Pt, Ni at a substitutional site, 12.5% Ni; r2SCAN; a-axis length 3.904 angstrom; average distance from the impurity site to the 12 nearest atoms 2.761 angstrom; volumetric strain based on volume per atom -2.984 %